Calculated properties

magnesium oxide, La dopant on a Mg site (La_Mg) / r2SCAN / shortest La–O separation, defect charge +1: 2.28 Å / off-centre displacement of the La atom at charge +1: 0.01 Å